crystal	space group	system	functional	remark	nuclear quadrupole coupling constant of ¹⁷O [MHz]	integrated spin magnetization in the atom's Voronoi volume [electrons]
monoclinic HfO2	P21/c	N on O's site next to Sc on Hf's site, charge -1, spin 1/2, on the O site with 4 Hf at a mean 2.20 Å, about C1 symmetry, nucleus: O with 3 Hf at 2.04 to 2.16 Å, 2.78 Å from the atom with the most spin	r2SCAN on HSE06 geometries	this charge is never the stable one	-0.54	0.036
MgO	Fm-3m	Li on Mg's site next to a vacancy of Mg, charge -1, spin 1, about C2v symmetry, nucleus: O with 5 Mg at 2.02 to 2.07 Å, 3.06 Å from the atom with the most spin, mean of 2 alike	r2SCAN on HSE06 geometries	-	0.91	0.101